DFT results

Q: What does RPBE ΔSCF on r²SCAN+rVV10 geometries give for a surface Ir atom (bonded to 9 Ir, and to Cl of the adsorbate; 1.2 Å below the adsorbate-free surface's top heavy atom) beside intact adsorbed SiCl2 on (111) surface of iridium with 25% of its fcc hollows occupied by oxygen in a 2×2 superstructure (coverage 0.98 per nm²) (remark: its lab check passed, but had no case like this; a bond of the surface opens)?
A: The EB(Ir 4f7/2) (EF = 0, calibrated to one experimental line) is 60.43 eV and the iridium 4f7/2 core-electron binding energy shift (ΔCEBE) from the same level in the substrate is -0.38 eV.